ThB12 (Fm-3m): calculated and measured properties

Lattice constant a
- calculated, r2SCAN meta-GGA: 7.598 Å
- experiment: 7.612 Å (fcc)